DFT results

a-In-Ga-O (cation ratio In:Ga = 1:5), O atom (bonded to 3 Ga; 3.85 Å from the defect) at an O vacancy (charge 0; the missing O was bonded to 3 Ga; nearest metals Ga at 1.5 Å, Ga at 2.0 Å, Ga at 2.1 Å, In at 3.5 Å and Ga at 3.7 Å) by LAK on r²SCAN geometries (remark: such values missed their lab check; a learned potential made the glass) -> quadrupole coupling C_Q of ¹⁷O 5.49 MHz